Within PBEsol ΔSCF on r2SCAN+rVV10 geometries, a surface Ta atom (bonded to H and 3 N; level with the adsorbate-free surface's top heavy atom) beside reacted EtOH (split into C2H5O (on Ta) and H (on Ta)) on bare θ-TaN(0001), ending in Ta (coverage 1.12 per nm²) (remark: its lab check passed, but had no case like this; the surface is metastable, as it has a lower form; other products may be lower) is found to have a Ta 4f7/2 binding energy shift relative to the substrate peak of -0.76 eV.
Within r2SCAN+rVV10 on rev-vdW-DF2 geometries, an ordered monolayer of the thiol C12H26S (R-SH → RS* + ½ H2, R = dodecyl) on bare Ni(111) (4.81 molecules per nm², 1 per cell) (remark: not checked against measurements; uncertain by about 0.2 μB) is found to have a spin moment of the ferromagnetic slab after coating minus that before of -0.2 μB per molecule.